First-principles data

TM run on Sc2Hf2Ir3 [#166], Pd-on-Ir substitution (PdIr) (11-fold site), 1 in 21 (remark: doubtful: it includes the strain energy of another functional's geometry) finished: substitution energy = 0.79 eV
HSE run on beta-RbCO2 finished: calculated bandgap = 4.69 eV
HSE run on Y2LuScO6 [P-6m2], S substituting for O (next to 3 Lu), 1 in 18 (remark: doubtful: it includes the strain energy of another functional's geometry) finished: substitution energy = 4.56 eV
HSE run on Sr2Pd4CuGe3 [P-4m2], neutral Ge-on-Pd antisite (site 3 of 3), 30-atom cell, from the pure elements (remark: doubtful: it includes the strain energy of another functional's geometry) finished: formation energy = 0.50 eV
GGA-PBEsol run on NpSi3 [#123], neutral Si vacancy defect (VSi) (site 1 of 2), 32-atom cell, Si-rich finished: formation energy = 1.99 eV
GGA-PBEsol run on Yb3Cu4Si4 [#12], Al-on-Si substitution (AlSi) (6-fold site), 1 in 12 finished: substitution energy = 0.59 eV
HSE run on Ir2Rh [I4/mmm] (remark: doubtful: it includes the strain energy of another functional's geometry) finished: heat of formation = -0.01 eV per atom
GGA-PBEsol run on Cu7Al6 [#166], (10-11) facet, 12.4 Å film finished: surface energy σ = 1.38 J/m²
LDA run on Zn4Ge4TeSe3 [#156] finished: heat of formation = -0.01 eV per atom
GGA-PBEsol run on ZnMo2O7 [#4] finished: lattice parameter a = 5.917 Å, c lattice constant = 7.995 Å, angle β between the conventional lattice vectors a and c = 98.02 deg
BEEF-vdW run on Ba3Cu2O5 [Immm], (010) surface, 8.1 Å film finished: D(E) averaged from about 0.2 eV below to about 0.2 eV above EF = 0.702 states/eV per atom
rev-vdW-DF2 run on NaTaOCl4 [C2/m], sheet, 1 layer finished: IP = 7.94 eV
MACE-MPA-0 (machine-learned potential) run on Zn2Sn2GeO8 [#12] finished: lowest q = 0 optical phonon frequency ν_opt (minus sign if imaginary) = 85.28 cm⁻¹
HISS run on Y6SbTe3S2 [#12], (010) facet, 18.5 Å film (remark: doubtful: it includes the strain energy of another functional's geometry) finished: surface energy σ = 0.96 J/m²
vdW-DF2 run on NaBa3Ru2O9 [#194], Sb-on-Ru substitution (SbRu), 1 in 4 (remark: not the ground state; doubtful: it includes the strain energy of another functional's geometry) finished: substitution energy = -1.04 eV
GGA-PBEsol run on GeSi3C3Sn [Amm2] finished: average volume per atom = 13.9 Å³ per atom
HSE run on Ta2NbWC3 [#160], neutral W-on-Ta antisite defect (WTa) (3-fold site), 28-atom cell finished: D(E) averaged from about 0.4 eV below to about 0.4 eV above EF = 0.305 states/eV per atom
HISS run on InAlAsSb [Pmmn], (100) surface, 22.5 Å film (remark: doubtful: it includes the strain energy of another functional's geometry) finished: surface energy σ = 0.22 J/m²
r²SCAN run on Pt3Ni5GeSi3 [#6], neutral Pt vacancy defect (VPt) (14-fold site), 24-atom cell (remark: doubtful: a label or description may not fit the structure that was computed) finished: average nearest-neighbor outward relaxation at the defect site = -0.028 Å
GGA-PBEsol run on Ca3ZnCd3 [#44] finished: heat of formation = -0.29 eV per atom
HISS+SOC run on CdHg2SeTe2 [#44] (remark: doubtful: the gap is so narrow that the bands may be inverted) finished: hole effective mass (harmonic mean over directions) = 0.063 mₑ
HSE06+D3(BJ) run on HfVSe3Te [Cm], sheet, 1 layer finished: magnetic moment per atom = 0.25 Bohr magnetons per atom
r²SCAN+D3(BJ)-ATM run on WMo2S3Se3 [#156], Bi-on-Se substitution (BiSe) (site 2 of 3), 1 in 12 (remark: doubtful: the moment doesn't fit the electron count, so bands are partly filled on this k-mesh) finished: net spin magnetization integrated over the cell = 0.755 μ_B, maximum spin magnetic moment on a single atom = 0.110 μ_B
Stillinger-Weber (force field) run on ordered Cd0.5Zn0.5S [#8] finished: average volume per atom = 22.2 Å³ per atom
GGA-PBEsol run on SrMgIrO6 [P312], neutral Mg interstitial, 27-atom cell finished: D(E) averaged from about 0.4 eV below to about 0.4 eV above EF = 0.592 states/eV per atom
SCAN+rVV10 run on Pt7Ag2 [P-31m], (0001) surface, 20.7 Å film finished: D(E) averaged from about 0.2 eV below to about 0.2 eV above EF = 0.993 states/eV per atom
HSE run on In4Al2P3As3 [#146] finished: calculated bandgap = 1.35 eV
BLYP run on Ru2CuAl6 [#12], (100) facet, 16.7 Å film finished: calculated bandgap = 0.00 eV
HLE16 run on LiMnSb [#129] finished: maximum spin magnetic moment on a single atom = 4.423 μ_B
GGA-PBEsol run on TiSi4C5 [#8], neutral C-on-Si antisite defect (CSi) (site 4 of 4), 30-atom cell, from the pure elements finished: formation energy = 3.75 eV
GGA-PBEsol run on Lu6PS4 [#63] finished: heat of formation = -1.71 eV per atom
vdW-DF-C09 run on AgAu3GeSb3 [#221] finished: D(E) averaged from about 0.4 eV below to about 0.4 eV above EF = 0.465 states/eV per atom